Calculated properties

crystal; space group; system; theory; remark; Ea of the net-transport (non-tracer) diffusivity of Hf along b at 300 °C [eV]; log₁₀(Db / cm² s⁻¹) for net Hf transport at 100 °C (non-tracer); log₁₀(Db / cm² s⁻¹) for net Hf transport at 300 °C (non-tracer); log₁₀(Db / cm² s⁻¹) for net Hf transport at 400 °C (non-tracer); frequency factor D0 of the hafnium net-transport diffusivity (not the tracer value), b-axis direction [cm²/s]; activation volume of the non-tracer, net-transport diffusivity of Hf in the [010] direction [atomic volumes]
HfSi; Pnma; 0.2 at.% excess Si; r2SCAN + transition-state theory with r2SCAN vibrations; "this method missed its lab check on diffusion in compounds; a lower path may exist"; 3.13; -47.8; -33.0; -28.9; 3e-06; 1.15